* Fe2NiCu (space group #99): r2SCAN quadrupole coupling size (Cu) 2.07 MHz, highest NQR line (Cu) 1.04 MHz
* Sn2AsSe (space group #166): r2SCAN+rVV10 reflectance (450 nm) 65 %, reflectance (550 nm) 74 %, reflectance (633 nm) 69 %, reflectance (650 nm) 68 %